According to r2SCAN0, ordered Mg0.5Cd0.5S (P4/mmm, #123) (at 3 GPa) has a computed band gap of 2.3 eV. At the SevenNet-l3i5 (machine-learned potential) level, Co3Ag2Cu2 (I4mm, #107) (remark: without LO-TO splitting) shows a highest zone-center phonon frequency of 266 cm-1.